SrZnO₂ (strontium zincate) (Pna2₁), (100) slab, d_slab = 9.4 Å
functional: DFT-PBEsol
ionisation energy: 3.62 eV

TaNb₂WSe₈ (Pmm2), neutral missing Se atom (next to 1 Nb and 2 Ta), 24-atom supercell, elemental reference states
functional: r2SCAN+rVV10
formation energy: 2.46 eV

Hf₄ZnGa (P4/mcc), Cd substitutional on Ga, 1-in-4 replacement
functional: DFT (r2SCAN)
a-axis lattice constant: 6.854 Å
length of lattice vector c: 5.035 Å
average of the 10 shortest interatomic distances from the doping site: 2.875 Å
ΔV_atom/V_atom: 1.416 %

Zr₂Ti₂CrN₅ (I4/mmm)
functional: DFT-PBEsol
isotropic aggregate VS: 5.103 km/s
Debye temperature ΘD from the average sound velocity: 772.9 K

Y₄PtIn₃ (P4/mmm), (110) slab, d_slab = 5.0 Å
functional: DFT-PBEsol
surface energy σ: 1.02 J/m²

LaIrGe (P63/mmc), (11-20) surface, 6.4 Å film
functional: HISS
WF: 3.48 eV

W₄AlSe₈ (F4̄3m)
functional: hybrid DFT (HSE06)
remark: doubtful: this method may have relaxed the cell to another structure than the given one
near-Fermi-level density of states (DOS, window half-width ≈ 0.4 eV): 0.276 states/eV per atom

Sr2As3P3 (Cm)
functional: LAK
E_form: -0.67 eV atom⁻¹

CaRh₂Al₂ (P4/nmm)
functional: DFT (LDA)
remark: doubtful: it includes the strain energy of another functional's geometry
E_form: -0.78 eV atom⁻¹

VWRh₆ (P6̄m2), neutral missing Rh atom (site 1 of 2), simulation box of 24 atoms
functional: HSE12s
near-Fermi-level density of states (DOS, window half-width ≈ 0.4 eV): 0.559 states/eV per atom

Nb₆VPd (I4/mmm), (100) slab, d_slab = 9.1 Å
functional: hybrid DFT (HSE06)
theoretical band gap: 0.00 eV

Ti₃Pt₄Si₄ (C2/m), neutral missing Si atom (next to 2 Pt, 1 Si and 6 Ti), simulation box of 33 atoms
functional: DFT (r2SCAN)
mean radial shift ⟨Δr⟩ of the defect's first neighbours (negative if inward): -0.180 Å
largest displacement magnitude among host-lattice atoms: 0.909 Å

ordered Ta₀.₆Nb₀.₄W (P2/m), (110) slab, d_slab = 7.1 Å
functional: DFT-PBEsol
remark: doubtful
near-Fermi-level density of states (DOS, window half-width ≈ 0.2 eV): 0.959 states/eV per atom

Sr2FeAs2O6 (C2/m), neutral O interstitial, 33-atom cell, from the pure elements
functional: DFT-PBEsol
formation energy: -1.68 eV

LaCo₂SiP (I4mm), (100) slab, d_slab = 7.9 Å
functional: DFT-PBEsol
surface energy σ: 1.53 J/m²

famatinite Cu₃SbS₄ (I4̄2m)
functional: optB88-vdW
near-Fermi-level density of states (DOS, window half-width ≈ 0.4 eV): 0.408 states/eV per atom

Sc₆RuP₂ (P31m), Hf substitutional on Sc (11-fold site), 1-in-18 replacement
functional: DFT (LDA)
near-Fermi-level density of states (DOS, window half-width ≈ 0.4 eV): 0.980 states/eV per atom

HfZrAsP (P-3m1), (11-20) surface, 9.2 Å film
functional: hybrid DFT (HSE06)
WF: 3.88 eV

YMo₄Cu₃O₁₂ (Im3̄)
functional: HSE03
near-Fermi-level density of states (DOS, window half-width ≈ 0.4 eV): 0.411 states/eV per atom

bridgmanite (MgSiO3) (Pnma), As substituting for O (4-fold site), 1 in 24
functional: MACE-MPA-0 (machine-learned potential)
substitution energy: 10.84 eV

SrIr₂GaSn (P4/nmm), neutral interstitial C atom, 30-atom supercell, elemental reference states
functional: DFT-PBEsol
formation energy: 1.98 eV

La3Ga6Si5Ge (R3)
functional: PET-OMat-S (machine-learned potential)
compression modulus: 61 GPa

Ca₂RhPt₃Sn₄ (P4̄m2), neutral Pt antisite on the Sn site (site 2 of 3), simulation box of 30 atoms
functional: hybrid DFT (HSE06)
near-Fermi-level density of states (DOS, window half-width ≈ 0.4 eV): 0.404 states/eV per atom

Cs₂NiP₂S₆ (P2₁/c)
functional: r2SCAN+rVV10
maximum site-projected spin moment: 1.464 μB